| Formula | Case | Theory | Cleavage energy [J m-2] |
|---|---|---|---|
| brucite H2MgO2 | 2D form, layer count 1 | r2SCAN+rVV10 | 0.6 |